a substrate-free HfO$_{2}$ film with a thickness of 5 cation layers, cut parallel to the (111) plane of the polar Pca21 crystal (polar c axis, coverage of 2 H$_{2}$O per 45 Å² on each face) was studied in PBEsol on r²SCAN+rVV10 geometries (remark: not checked against measurements), where its parent-crystal ΔE vs. bulk monoclinic (P21/c) equals 60.0 meV per cation.

Within r²SCAN on r²SCAN+rVV10 geometries, a cubic ZrO$_{2}$ (111) slab model (space group P$\bar{4}$3m, 5 cation layers, no substrate) (after adsorption of 2 H$_{2}$O per 45 Å² on each of the two surfaces) (remark: not checked against measurements) is found to have a parent-crystal ΔE vs. bulk monoclinic (P21/c) of 112.2 meV per cation.

a t-Hf$_{0.5}$Zr$_{0.5}$O$_{2}$ (001) slab in vacuum (P42/nmc, 6 cation layers) (indexed using lattice parameters 3.6, 3.6 and 5.2 Å, Hf planes alternating with Zr planes, 2 O-to-NH exchange(s) per 26 Å² on each of the two surfaces) was studied in PBEsol on r²SCAN+rVV10 geometries (remark: not checked against measurements), where its parent-crystal ΔE vs. bulk monoclinic (P21/c) equals 106.7 meV per cation.